Formula & Space group & Case & Theory & Result \\
\hline
tetragonal Br6 Hf1 Rb2 & I4/m & - & DFT-PBEsol & elastic constant C33 13.75 GPa; elastic constant C44 4.79 GPa; Poisson's ratio (Hill average) 0.322; longitudinal speed of sound in a polycrystal 1.954 km/s; transverse speed of sound in a polycrystal 1.002 km/s; elastic Debye temperature 104.0 K \\
Ca3ZnO4 & Cmmm & -2.4% uniaxial strain along [001] & optB88-vdW & energy relative to the unstrained cell 4.056 meV/atom; uniaxial stress, positive in tension -4.198 GPa \\